Calculations on a neutral O vacancy defect (VO) in α-quartz GeO2 [P3221] (27-atom simulation cell, Ge-rich chemical potentials) with PBEsol yield a defect formation energy of 0.65 eV.